Calculated properties

Q: What does LDA on r2SCAN+rVV10 geometries give for a zero-bias MIM junction of FE ZrO2(001) (Pca2_1) with W(110) on both sides (8 cation planes thick, bcc W strained to fit the film, abrupt single-domain model, polarization counted from cubic fluorite, with 1 O removed for each outermost cation at its top interface, polarized toward the top interface) (remark: not checked against measurements)?
A: The E⊥ in the film (normal to the film plane, negative if opposing P) is -4.3 MV/cm.

Task: estimate the r2SCAN+rVV10 result for a wurtzite-type Al0.67Sc0.33N(0001) capacitor with Ti-terminated TiN(111) electrodes at zero bias (8 cation planes thick, ordered alloy with zigzag chains of the rarer cation, rock-salt TiN strained to fit the film, single domain, with Y in place of all the outermost cations at its top interface, polarized toward the top interface) (remark: not checked against measurements; the electrode is strained by up to 5.6%; an interface reacted).
Answer: E⊥ in the film (normal to the film plane, negative if opposing P) 1.7 MV/cm

Q: What does RPBE on r2SCAN+rVV10 geometries give for a shorted MIM capacitor with a wurtzite Al0.67Sc0.33N(0001) dielectric and Mo(110) electrodes (8 cation planes thick, ordered alloy with zigzag chains of the rarer cation, at -2% biaxial strain, bcc Mo strained to fit the film, abrupt single-domain model) (remark: not checked against measurements; the electrode is strained by up to 6.3%)?
A: The E⊥ in the film (normal to the film plane, negative if opposing P) is 3.4 MV/cm.

Task: estimate the TASK on r2SCAN+rVV10 geometries result for an MFM capacitor at V = 0 (film: Pca21 Hf0.5Zr0.5O2 (001), both electrodes: TiN (111) with Ti termination) (8-cation-plane film, ordered alloy, TiN (rock salt) strained in-plane to the film, abrupt interfaces, single domain, P referenced to cubic fluorite, Mo replacing the metal in the electrode's interfacial plane at the top interface, P pointing away from the top interface) (remark: not checked against measurements; the film became distorted at an interface).
Answer: E⊥ in the film (normal to the film plane, negative if opposing P) -6.5 MV/cm

Q: What does PBEsol on r2SCAN+rVV10 geometries give for a shorted capacitor of polar (Pca21) ZrO2 (001) between Ti-ended TiN(111) electrodes (8 cation planes thick, rock-salt TiN strained to fit the film, abrupt single-domain model, polarization counted from cubic fluorite, with 1/2 O added for each outermost cation at its top interface, polarized away from the top interface) (remark: not checked against measurements; a band edge is near the Fermi level in r2SCAN+rVV10, so carriers may spill into the film)?
A: The E⊥ in the film (normal to the film plane, negative if opposing P) is -1.4 MV/cm.

Q: What does PBEsol on r2SCAN+rVV10 geometries give for an MFM capacitor of wurtzite-structure Al0.67Sc0.33N (0001) on Mo(110) and under Al(111), with the electrodes shorted (8 cation planes thick, ordered alloy with zigzag chains of the rarer cation, bcc Mo and fcc Al strained to fit the film, abrupt single-domain model, polarized toward the top interface) (remark: not checked against measurements)?
A: The E⊥ in the film (normal to the film plane, negative if opposing P) is 0.2 MV/cm.

Q: What does r2SCAN+rVV10 give for a zero-bias MIM junction of FE Hf0.5Zr0.5O2(111) (Pca2_1) with Ru(0001) on both sides (6 cation planes thick, ordered alloy, hcp Ru strained to fit the film, abrupt single-domain model, polarization counted from cubic fluorite, with In in place of all the outermost cations and 1/2 O removed for each outermost cation at its top interface, polarized away from the top interface) (remark: not checked against measurements)?
A: The E⊥ in the film (normal to the film plane, negative if opposing P) is -4.5 MV/cm.

Task: estimate the PBEsol on r2SCAN+rVV10 geometries result for a zero-bias MIM junction of FE Hf0.5Zr0.5O2(001) (Pca2_1) with W(110) on both sides (bcc W strained to fit an ordered-alloy film of 8 cation layers, sharp interfaces, single domain, P defined relative to cubic fluorite, top-electrode interface with 100% Al substitution in the outermost cation layer and 1/2 O removed per substituent, poled toward the top electrode) (remark: not checked against measurements).
Answer: E⊥ in the film (normal to the film plane, negative if opposing P) 0.8 MV/cm

Task: estimate the RPBE on r2SCAN+rVV10 geometries result for a shorted capacitor of wurtzite ZnO (0001) between Cu(111) electrodes (8 cation planes thick, fcc Cu strained to fit the film, abrupt single-domain model) (remark: not checked against measurements; sensitive to the k-mesh; a band edge is near the Fermi level in r2SCAN+rVV10, so carriers may spill into the film).
Answer: E⊥ in the film (normal to the film plane, negative if opposing P) 2.6 MV/cm

Task: estimate the TASK on r2SCAN+rVV10 geometries result for a shorted capacitor of wurtzite Al0.86Sc0.14N (0001) between Rh(111) electrodes (8 cation planes thick, ordered alloy with zigzag chains of the rarer cation, fcc Rh strained to fit the film, abrupt single-domain model) (remark: not checked against measurements).
Answer: E⊥ in the film (normal to the film plane, negative if opposing P) 0.5 MV/cm

Q: What does RPBE on r2SCAN+rVV10 geometries give for a slab of Pca2_1 Hf0.5Zr0.5O2(111) in contact on both sides with the (111) surface of short-circuited platinum electrodes (6 cation planes thick, ordered alloy, fcc Pt strained to fit the film, abrupt single-domain model, polarization counted from cubic fluorite, with 1/2 H added for each outermost cation at its top interface, polarized away from the top interface) (remark: not checked against measurements)?
A: The E⊥ in the film (normal to the film plane, negative if opposing P) is 1.6 MV/cm.

Task: estimate the LDA on r2SCAN+rVV10 geometries result for a zero-bias MIM junction of FE HfO2(001) (Pca2_1) with Mo(110) on both sides (8 cation planes thick, bcc Mo strained to fit the film, abrupt single-domain model, polarization counted from cubic fluorite, with 1/2 N added for each outermost cation at its top interface, polarized away from the top interface) (remark: not checked against measurements).
Answer: E⊥ in the film (normal to the film plane, negative if opposing P) 2.3 MV/cm